First-principles data

crystal & space group & system & experiment & functional & remark & result \\
\hline
cubic CsGa$_{6}$ & #221 & - & - & PBEsol & - & ΔE$_{f}$ 0.0 eV atom⁻¹ \\
trigonal LaLiCu$_{2}$Ni$_{2}$ & #164 & - & - & LDA & - & density of states within about 0.2 eV of the Fermi energy 0.542 states/eV per atom \\
tetragonal TiMnAu$_{6}$ & #123 & - & - & PBEsol & - & density of states within about 0.2 eV of the Fermi energy 0.832 states/eV per atom; spin polarization near E$_{F}$ -7.73 %; max. atomic spin moment m$_{s}$ 4.083 Bohr magnetons \\
hexagonal HfN (hafnium nitride) & #189 & -3% (0001) biaxial strain & - & PBEsol & doubtful: the average over energy may be far from the value at the Fermi level itself, and can even change the other way & density of states within about 0.2 eV of the Fermi energy 0.502 states/eV per atom \\
rhombohedral Ba$_{3}$NiO$_{4}$ & #167 & - & - & HSE06 & - & theoretical VBM–CBM gap 3.5 eV \\
cubic CaPtSn & #198 & - & - & SG4 & - & density of states within about 0.4 eV of the Fermi energy 0.539 states/eV per atom \\
cubic CsH (cesium hydride) & #225 & in the RbH lattice & - & PBEsol & - & mean nearest-neighbour distance 2.963 Å; mean bond length between the Cs site and its 6 nearest neighbours 2.963 Å \\
TaCoAl & P-62m & - & - & SevenNet-l3i5 (machine-learned potential) & - & ΔE$_{f}$ -0.5 eV atom⁻¹ \\
trigonal SrNi$_{2}$O$_{6}$ & #162 & in the SrPt$_{2}$O$_{6}$ lattice & - & r2SCAN & - & mean nearest-neighbour distance 1.991 Å; mean bond length between the Ni site and its 6 nearest neighbours 1.912 Å \\
orthorhombic GdNiIn$_{2}$ & #63 & - & - & r2SCAN & doubtful: it includes the strain energy of another functional's geometry & ΔE$_{f}$ -0.5 eV atom⁻¹ \\
orthorhombic Y$_{5}$HfZn$_{6}$ & #71 & - & - & PET-MAD-S 1.6 (machine-learned potential) & - & shear modulus (VRH average) 31.03 GPa; Young's modulus (Voigt–Reuss–Hill average) 80.53 GPa; ν$_{H}$ 0.298; speed of sound (longitudinal, polycrystalline) 4.083 km/s; transverse sound velocity v$_{t}$ of the polycrystalline aggregate 2.191 km/s; Θ$_{D}$ (elastic) 261.0 K \\
orthorhombic Hg$_{2}$SiTe$_{4}$ & #39 & - & - & PBEsol & - & relative energy E$_{rel}$ (reference: I-4 ordering) 53.33 meV/atom \\
chalcopyrite zinc silicon phosphide & - & - & smallest direct gap 2.96 eV (chalcopyrite, 298 K, at Gamma) & LDA & - & theoretical min. direct gap 1.210 eV \\
Ti5Co4Al & P4/mmm & -3% biaxial strain in the (110) plane & - & r2SCAN & doubtful & density of states within about 0.2 eV of the Fermi energy 0.652 states/eV per atom \\
SrTa2O6 & P-31m & - & - & MS0 & - & m$_{e}$* 1.67 m_0 \\
hexagonal Ta$_{3}$RhFe$_{2}$Al$_{3}$ & #189 & in the Hf$_{3}$RhFe$_{2}$Al$_{3}$ lattice & - & PBEsol & - & net spin moment 0.1 μB per atom \\
orthorhombic Al$_{2}$TaPO$_{8}$ & #65 & under 6 GPa pressure & - & r2SCAN & - & reciprocal of the direction-averaged inverse hole effective mass 1.797 m_0 \\
monoclinic C$_{5}$H$_{5}$FBrN & #11 & under 1.5 GPa pressure & - & rVV10 & - & reciprocal of the direction-averaged inverse hole effective mass 1.934 m_0 \\
monoclinic LuCoF$_{5}$ & #15 & - & - & GAM & - & net spin moment 0.4 μB per atom \\
tetragonal Np$_{2}$Te$_{5}$ & #137 & under uniaxial strain of +1.5% in the [110] direction & - & optB86b-vdW & doubtful: the k-mesh, or the interpolation on it, may be too coarse & max. atomic spin moment m$_{s}$ 3.532 Bohr magnetons \\
monoclinic HfTaTi$_{2}$O$_{8}$ & #12 & - & - & PBEsol & - & ΔE$_{f}$ -3.2 eV atom⁻¹ \\
monoclinic ordered Ga$_{0.5}$Al$_{0.5}$P & #12 & - & - & r2SCAN & - & mean atomic volume 21 A^3/atom \\
trigonal ordered In$_{0.5}$Ga$_{0.5}$P & #156 & +1.5% (0001) biaxial strain & - & PBEsol & - & reciprocal of the direction-averaged inverse hole effective mass 0.167 m_0; strain energy per atom 4.830 meV/atom; half-trace of the in-plane stress tensor (compression negative) 2.248 GPa \\
orthorhombic Sr$_{2}$CuPAs & #36 & - & - & SevenNet-0 (machine-learned potential) & - & mean atomic volume 27 A^3/atom \\